According to r2SCAN, L11 CoPt (R-3m) has an imaginary part of the interband dielectric function at 3 eV of 13 and an imaginary part of the interband dielectric function at 5 eV of 6.7. At the r2SCAN level, tetragonal Ca2CoZnN (P4/mmm, tetragonal) shows an imaginary part of the interband dielectric function at 3 eV of 8.1 and an imaginary part of the interband dielectric function at 5 eV of 4.9. According to r2SCAN, tetragonal Zr4RhPd (P4/mcc, tetragonal) has an imaginary part of the interband dielectric function at 3 eV of 13 and an imaginary part of the interband dielectric function at 5 eV of 9.0. At the r2SCAN level, Ti4Mo2Al3 (C2/m) shows an imaginary part of the interband dielectric function at 3 eV of 19 and an imaginary part of the interband dielectric function at 5 eV of 10.